Simulation summary

Formula & System & Method & Remark & Result \\
\hline
clean AlN(10$\bar{1}$0) surface & C atom (in C9H17HfN2; bonded to H, 2 C and Hf; one of 5 alike) of reacted HfCp(NMe2)3 (split into C9H17HfN2 (on Al and N) and C2H6N (on Al)), coverage = 0.59/nm2 & r²SCAN+rVV10 & other products may be lower & bond length d(C-H) 1.08 Å; d(C–C) 1.42 Å; bond length d(C-Hf) 2.46 Å; z − z(top heavy atom of the adsorbate-free surface) 3.0 Å \\
amorphous In-Ga-Zn oxide (In:Ga:Zn = 1:1:2) & O atom (neighbours Ga at 1.89 Å (which has 4 O), Zn at 1.92 Å (4 O), In at 2.08 Å (5 O)), defect-free, quenched sample 5, 1 eV broadening, energy scale calibrated to ZnO's measured peak & r²SCAN with half a core hole & not checked against measurements; a learned potential made the glass & maximum cross-section σ$_{max}$ of the 1st of 2 O K-edge absorption peaks 0.93 Mb; O K-edge XAS intensity at the top of peak 2 of 2 (as a cross section) 1.41 Mb \\
β-Si$_{3}$N$_{4}$(0001) surface terminated with 6.0 NH$_{2}$ and 6.0 NH per nm² & band of the rock of NH2 bonded to Si (one mode per cell) at the reacting site after the step N-H* + SiMe3Cl → N-SiMe3* + HCl, cell area 1.5 nm² & r²SCAN+rVV10 & such values missed their lab check in r2SCAN+rVV10; the product may have lower forms & harmonic vibrational frequency 878 cm-1 \\
amorphous Ga-Zn oxide (Ga:Zn = 2:1) & Zn atom (bonded to 4 O; 2.31 Å from the defect) at interstitial H (charge -1; as a hydroxyl; nearest metals Zn at 2.3 Å, Ga at 2.4 Å, Zn at 2.9 Å, Ga at 2.9 Å and Ga at 3.1 Å) & HSE06 on r²SCAN geometries & such values missed their lab check; a learned potential made the glass; metals trap two of the electrons; includes a lasting rearrangement of the glass & C_Q (e²qQ/h) of ⁶⁷Zn -8.9 MHz \\